formula & symmetry & system & method & remark & E_form [eV/atom] \\
\hline
InNb3 & Pm-3n & - & WC & doubtful: it includes the strain energy of another functional's geometry & 0.02 \\
In2Al2As2BiSb & Pmm2 & 1 + 1 superlattice & PET-OMAD-S (machine-learned potential) & - & -0.12 \\
LiGaSeS & #13 & 2 + 2 superlattice & PET-OMAD-S+D3(BJ) (machine-learned potential) & - & -0.93 \\
zirconium tungsten tin selenide ZrWSn₂Se₈ & #12 & - & r2SCAN meta-GGA & - & -0.63 \\
CsMgBr3 & P63/mmc & - & PET-MAD-S 1.6+D3(BJ) (machine-learned potential) & - & -2.10 \\
Mg₂TeSe & #129 & 2 + 2 superlattice & DFT (PBE) & - & -0.99 \\
PtPdGeSi & #6 & - & AM05 & doubtful: it includes the strain energy of another functional's geometry & -0.60 \\
lithium silver bismuth antimonide Li₄Ag₂BiSb & #115 & 3 + 3 superlattice & r2SCAN meta-GGA & - & -0.46 \\
Sn4TeSeS6 & C2 & 1 + 1 superlattice & PET-OMat-S+D3(BJ) (machine-learned potential) & doubtful: it relaxed to a cell whose proportions differ from the given one's by over 8% & -0.36 \\
CoPdNi & P3m1 & - & DFT (PBEsol) & - & 0.08 \\
Nb2Mo2W2IrPt & P1 & 2 + 2 superlattice & DFT-LDA & - & -0.19 \\
SiGeTeS₃ & #1 & 1 + 1 superlattice & DFT (PBE) & - & -0.35 \\
titanium molybdenum germanide TiMoGe₂ & #187 & - & PET-OMAD-S (machine-learned potential) & - & -0.31 \\
SnSiGe₂ & #115 & - & r2SCAN meta-GGA & doubtful: it includes the strain energy of another functional's geometry & 0.08 \\
NiRuGeSi & P1 & 2 + 2 superlattice & DFT (PBEsol) & doubtful: it includes the strain energy of another functional's geometry & -0.47 \\
intermetallic Ti₄Ag₂LiCu & #99 & 1 + 1 superlattice & MACE-MPA-0 (machine-learned potential) & - & -0.05 \\
indium scandium aluminum oxide InSc₂AlO₆ & #146 & - & DFT (PBEsol) & - & -2.94 \\
hafnium titanium zirconium nitride HfTiZr₂N₄ & #187 & 3 + 3 superlattice & r2SCAN meta-GGA & doubtful: it includes the strain energy of another functional's geometry & -1.89 \\
intermetallic FePdNiPt & #123 & 2 + 2 superlattice & WC & doubtful: it includes the strain energy of another functional's geometry & -0.11 \\
scandium gallium indium nitride ScGaInN₃ & #6 & 1 + 1 superlattice & SevenNet-l3i5+D3(BJ) (machine-learned potential) & - & -0.73 \\
sodium metagermanate (Na₂GeO₃) & #36 & - & PBE+D3 & - & -1.88 \\
Cd4TeSSe2 & P3m1 & 3 + 3 superlattice & r2SCAN meta-GGA & - & -0.69 \\
intermetallic Au₃CuSn₄ & #10 & - & PBE+D3(BJ) & - & -0.16 \\
cadmium magnesium zinc oxide Cd₂MgZnO₄ & #115 & 1 + 1 superlattice & MACE-MPA-0 (machine-learned potential) & - & -1.63 \\
Ti₄P₂IBr & #187 & 2 + 2 superlattice & revTPSS & - & -0.80 \\
BaLaSi4 & P6/mmm & - & PET-OMAD-S (machine-learned potential) & - & -0.51 \\
iron cobalt nitride Fe₂Co₂N & #123 & - & DFT (PBE) & - & -0.02 \\
BiSbSe₂Te & - & 2D form & PET-OMat-S+D3(BJ) (machine-learned potential) & - & -0.18 \\
Nb2PSbS2 & Cm & - & PET-OMAD-S (machine-learned potential) & - & -0.78 \\
Mg₄S₂SeTe & #6 & - & DFT (PBE) & - & -1.22 \\
intermetallic NiAuMg₂ & #123 & - & MACE-MPA-0 (machine-learned potential) & - & -0.35 \\
Pt₂SSeTe₂ & #156 & - & PBE+D3(BJ) & - & -0.35 \\